CoGe₂Hf (P4/nmm, no. 129) by r2SCAN (remark: without LO-TO splitting) => highest Γ-point phonon frequency 314 cm^-1